Simulation summary

Formula & Space group & Case & Method & Remark & Thin-film resistivity at 295 K (5 nm thick) [μΩ cm] & Thin-film resistivity at 295 K (10 nm thick) [μΩ cm] & Thin-film resistivity at 295 K (20 nm thick) [μΩ cm] \\
\hline
tetragonal InAu$_2$Lu$_2$ & No. 127 & (101) top surface, current in that plane and perpendicular to [010], single crystal with fully diffuse surfaces & RPBE + a Boltzmann size-effect model & not checked against measurements; its bulk resistivity comes from a calculation that missed its lab check; the phonons aren't converged; the lattice has imaginary phonons at 295 K in one or more functionals & 76.5 & 62.4 & 55.4 \\
HfAu3 & Pmmn & (001) top surface, current along [100], single crystal with fully diffuse surfaces, with the a axis shorter than b & r²SCAN + a Boltzmann size-effect model & not checked against measurements; its bulk resistivity comes from a calculation that missed its lab check & 29.6 & 25.9 & 23.8 \\
orthorhombic Rh$_3$Li & No. 44 & (001) top surface, current along [100], single crystal with fully diffuse surfaces & r²SCAN + a Boltzmann size-effect model & not checked against measurements; its bulk resistivity comes from a calculation that missed its lab check & 10.0 & 8.79 & 8.11 \\
LuCu2 & Imma & (010) top surface, current along [100], single crystal with fully diffuse surfaces & r²SCAN + a Boltzmann size-effect model & not checked against measurements; its bulk resistivity comes from a calculation that missed its lab check & 17.2 & 15.0 & 13.9 \\
orthorhombic IrTa & No. 51 & (100) top surface, current in that plane and perpendicular to [010], single crystal with fully diffuse surfaces & PBEsol + a Boltzmann size-effect model & not checked against measurements; its bulk resistivity comes from a calculation that missed its lab check; the lattice has imaginary phonons at 295 K in one or more functionals & 32.1 & 28.9 & 27.4 \\
monoclinic CoGe & C2/m & (101) top surface, current in that plane and perpendicular to [010], single crystal with fully diffuse surfaces & r²SCAN + a Boltzmann size-effect model & not checked against measurements; its bulk resistivity comes from a calculation that missed its lab check & 70.2 & 58.4 & 52.6 \\
PtCoO$_2$ delafossite & - & (11-20) top surface, current along [1-100], single crystal with fully diffuse surfaces & r²SCAN + a Boltzmann size-effect model & not checked against measurements; its bulk resistivity comes from a calculation that missed its lab check & 27.7 & 14.9 & 8.46 \\
orthorhombic CoYSi$_2$ & No. 63 & (010) top surface, current along [001], single crystal with fully diffuse surfaces & r²SCAN + a Boltzmann size-effect model & not checked against measurements; its bulk resistivity comes from a calculation that missed its lab check & 19.2 & 17.4 & 16.5 \\